First-principles data

| formula | functional | remark | reaction barrier measured from the adsorbed reactant [eV] |
|---|---|---|---|
| the reaction Mo(N(CH3)2)* → Mo(CH3NCH2)* + H* on Mo/Si-terminated tetragonal MoSi2(110) | r2SCAN+rVV10//rev-vdW-DF2 | the same calculation in rev-vdW-DF2 missed its lab check; the barrier may be too low, as DFT didn't follow the whole path | 0.59 |